crystal & symmetry & system & functional & remark & result \\
\hline
MgPd₂PtO₆ & Cmmm & Mg self-interstitial & HSE & further charges may be stable & transition level above valence band (+2/+1) 0.40 eV; transition level below conduction band (+2/+1) 0.09 eV; transition level above valence band (+1/0) 0.47 eV; transition level below conduction band (+1/0) 0.02 eV \\
Mg₂Al₂S₅ & P3̄m1 & Al vacancy & r²SCAN+rVV10 with HSE06 band edges & further charges may be stable & transition level above valence band (+1/0) 0.80 eV; transition level below conduction band (+1/0) 2.14 eV; transition level above valence band (0/-1) 0.85 eV; transition level below conduction band (0/-1) 2.08 eV; transition level above valence band (-1/-3) 1.45 eV; transition level below conduction band (-1/-3) 1.49 eV \\
ordered Cd₀.₅Zn₀.₅Se & P3m1 & Cd vacancy & HSE & further charges may be stable & transition level above valence band (+2/0) 0.34 eV; transition level below conduction band (+2/0) 1.42 eV; transition level above valence band (0/-1) 0.59 eV; transition level below conduction band (0/-1) 1.17 eV; transition level above valence band (-1/-2) 0.77 eV; transition level below conduction band (-1/-2) 0.99 eV \\
monoclinic ZrO2 & P21/c & F on O's site next to Sc on Zr's site & HSE & - & transition level above valence band (+1/0) 0.29 eV; transition level below conduction band (+1/0) 4.91 eV \\
ordered GaAs₀.₇₅P₀.₂₅ & P4̄3m & vanadium substitutional on Ga & r²SCAN with HSE06 band edges & - & transition level above valence band (0/-1) 1.27 eV; transition level below conduction band (0/-1) 0.40 eV \\
NaErO₂ & C2/c & H in an interstitial position & HSE & 4f levels left out & transition level above valence band (+1/-1) 4.12 eV; transition level below conduction band (+1/-1) 1.75 eV \\
Bi₁₄Mo₅O₃₆ & C2 & Sn substitutional on Bi, 4c position, (x, y, z) = (0.24, 0.0, 0.81) & HSE & - & transition level above valence band (+1/-1) 2.09 eV; transition level below conduction band (+1/-1) 1.54 eV \\
Y6SeO12 & R-3 & Mg on Y's site & HSE & - & transition level above valence band (+1/-1) 1.22 eV; transition level below conduction band (+1/-1) 2.70 eV \\